Calculated properties

Formula; Symmetry; Theory; Strongest infrared line in HSE06 [cm⁻¹]; Strength of the strongest infrared line in HSE06 [km/mol per formula unit]; Strength per volume of all the infrared lines in HSE06 [km/mol per Å³]; Share of the strongest infrared line in the strength of all, in HSE06 [%]; Highest vibration at Γ, without the longitudinal shift, in HSE06 [cm⁻¹]
Ba2Cu3O5; Cmmm; DFT-HSE06; 524; 1553; 39.82; 26; 593